Compound, Space group, Method, Transverse speed of sound in a polycrystal [km/s], Elastic Debye temperature [K]
Ba1 Li2 S1 Se2 Si1 Te1, Cm, PET-OMat-S (machine-learned potential), 1.958, 217.7